DFT results

* Pt9 Sc2 Ta1 (P4/mmm): r²SCAN shear modulus G 108 GPa, elastic modulus 282 GPa, negative ratio of transverse to axial strain 0.30, density 17.8 g/cm^3, bulk modulus (K) 237 GPa, universal elastic anisotropy index 0.35